With ωB97X-D3(BJ), we obtain for the gas-phase reaction Zr(N(CH3)2)4 + cyclo[NHSiH2NHSiH2] → Zr(NHSiH2NHSiH2N(CH3)2)(N(CH3)2)3 (second reactant: a molecular model of a silazane ring of two Si; surface modeled: silicon nitride) a d(Zr-N) for the reacting bond of reactant 1 of 2.05 Å, a Mayer bond order of the first reactant's reacting zirconium–nitrogen bond of 0.90 and a Zr partial charge in the first reactant (Hirshfeld scheme) of 0.67 e.